Calculated properties

Q: What does r2SCAN+SOC give for a neutral Rh-on-Ge antisite (site 3 of 3) in Sr2Rh3PdGe4 [P-4m2] (30-atom cell)?
A: The density of states within about 0.4 eV of the Fermi level is 0.571 states/eV per atom.